DFT results

When an In atom (neighbours O at 2.09, 2.11, 2.14, 2.14 and 2.29 Å; nearest metal Ga at 3.08 Å; 3.05 Å from the defect) at an O vacancy with two H 3.0 Å away (charge +1; as H2; the missing O was bonded to 1 Ga and 2 Zn; the metals nearest to the vacant site are Ga at 1.8 Å, Zn at 2.6 Å, Zn at 2.8 Å, In at 3.1 Å and Ga at 3.7 Å) in low-density amorphous structure of InGaZnO₄ at 4.75 grams per cubic centimetre is calculated with LAK on r²SCAN geometries (remark: not checked against measurements; a learned potential made the glass; the structure isn't a minimum in HSE06; the isotropic part lacks core polarization; this form is never the stable one in HSE06), the isotropic hyperfine interaction with the indium-115 nucleus is -33.1 MHz, the ¹¹⁵In hyperfine coupling tensor principal component (smallest in magnitude) is -30.6 MHz, the principal ¹¹⁵In hyperfine coupling constant of intermediate magnitude is -33.4 MHz and the principal value of A(¹¹⁵In) with the largest magnitude is -35.3 MHz.